harmonic transition-state theory on RPBE//rev-vdW-DF2 run on H loss from cyclo[CH2CH2CH2CHCH]* to the surface, giving cyclo[CH2CH2CHCHCH]* + H*, on Mo(110) finished: log10 k_fwd (s⁻¹) at 200 °C = 8.5, log10 k_fwd (s⁻¹) at 300 °C = 9.3, log10 k_fwd (s⁻¹) at 400 °C = 9.8, log10(k_rev/s⁻¹) at 300 °C, per site at unit coverages = 6.7, log10 of the reactive sticking probability at 300 °C = -3.6
harmonic transition-state theory on RPBE//rev-vdW-DF2 run on H loss from cyclo[C(CHCH)CCHCHCH]* to the surface, giving cyclo[C(CCH)CCHCHCH]* + H*, on Rh(211) finished: log10 k_fwd (s⁻¹) at 200 °C = 8.7, log10 k_fwd (s⁻¹) at 300 °C = 9.5, log10 k_fwd (s⁻¹) at 400 °C = 10.1, log10(k_rev/s⁻¹) at 300 °C, per site at unit coverages = 6.9
harmonic transition-state theory on rev-vdW-DF2 run on the reaction Ru(C2H5)Cp(CO)* → RuCp(CO)* + C2H5* on Ru(0001) (remark: this method missed its lab check on barriers) finished: log10 k_fwd (s⁻¹) at 200 °C = 10.2, log10 k_fwd (s⁻¹) at 300 °C = 10.7, log10 k_fwd (s⁻¹) at 400 °C = 11.1, log10(k_rev/s⁻¹) at 300 °C, per site at unit coverages = 4.1
harmonic transition-state theory on r²SCAN+rVV10//rev-vdW-DF2 run on CHCCCH2CHC* dissociation into CCHCH2CC* and CH* on Ir(111) (remark: the same calculation in rev-vdW-DF2 missed its lab check on barriers) finished: log10 k_fwd (s⁻¹) at 200 °C = 0.2, log10 k_fwd (s⁻¹) at 300 °C = 2.5, log10 k_fwd (s⁻¹) at 400 °C = 4.1, log10(k_rev/s⁻¹) at 300 °C, per site at unit coverages = -0.4
harmonic transition-state theory on optB88-vdW//rev-vdW-DF2 run on SiFCH3* → CH3* + SiF* reaction on nickel-terminated δ-Ni2Si(100) (axes b < a < c) (remark: the same calculation in rev-vdW-DF2 missed its lab check on barriers) finished: log10 k_fwd (s⁻¹) at 200 °C = 6.8, log10 k_fwd (s⁻¹) at 300 °C = 7.9, log10 k_fwd (s⁻¹) at 400 °C = 8.7, log10(k_rev/s⁻¹) at 300 °C, per site at unit coverages = 9.6
harmonic transition-state theory on RPBE//rev-vdW-DF2 run on reaction SiH2Cl2* → SiH2Cl* + Cl* on Si-terminated CoSi2(111) precovered with 6.3 CH2CHCH2 per nm², 1.12 nm² of surface per periodic cell (remark: the surface itself rearranges; the layer rearranges into a higher form than its reference, and a lower one may exist; the search may have missed a lower arrangement of the layer; only an estimate, as no saddle converged; the reactant is unbound in this method, so this means little) finished: log10 k_fwd (s⁻¹) at 200 °C = -80.7, log10 k_fwd (s⁻¹) at 300 °C = -64.8, log10 k_fwd (s⁻¹) at 400 °C = -53.6
harmonic transition-state theory on RPBE//rev-vdW-DF2 run on the reaction Zn(C2H5)* → Zn* + C2H5* on Co(0001) finished: log10 k_fwd (s⁻¹) at 200 °C = -1.4, log10 k_fwd (s⁻¹) at 300 °C = 0.9, log10 k_fwd (s⁻¹) at 400 °C = 2.5, log10(k_rev/s⁻¹) at 300 °C, per site at unit coverages = 7.1
harmonic transition-state theory on RPBE//rev-vdW-DF2 run on reaction Al(dmap)(CH3)* → Al(dmap)* + CH3* on Al/Ni-terminated NiAl(110), dmap: 1-dimethylamino-2-propoxide finished: log10 k_fwd (s⁻¹) at 200 °C = 3.6, log10 k_fwd (s⁻¹) at 300 °C = 5.3, log10 k_fwd (s⁻¹) at 400 °C = 6.5, log10(k_rev/s⁻¹) at 300 °C, per site at unit coverages = 10.1
harmonic transition-state theory on rev-vdW-DF2 run on the reaction Si2Cl6* → 2 SiCl3* on Si-terminated C49-TiSi2(021) (axes a < c < b) (remark: this method missed its lab check on barriers; only an estimate, as no saddle converged; further bonds break past the saddle) finished: log10 k_fwd (s⁻¹) at 200 °C = 4.3, log10 k_fwd (s⁻¹) at 300 °C = 5.6, log10 k_fwd (s⁻¹) at 400 °C = 6.6, log10(k_rev/s⁻¹) at 300 °C, per site at unit coverages = -5.3, log10 of the reactive sticking probability at 300 °C = -7.6
harmonic transition-state theory on optB88-vdW//rev-vdW-DF2 run on H atom transfer from adsorbed AlH2(CH3) to the Al-terminated θ-CuAl2(001) surface, leaving AlH(CH3)* (remark: the same calculation in rev-vdW-DF2 missed its lab check on barriers) finished: log10 k_fwd (s⁻¹) at 200 °C = 9.8, log10 k_fwd (s⁻¹) at 300 °C = 10.4, log10 k_fwd (s⁻¹) at 400 °C = 10.8, log10(k_rev/s⁻¹) at 300 °C, per site at unit coverages = 11.1, log10 of the reactive sticking probability at 300 °C = 0.0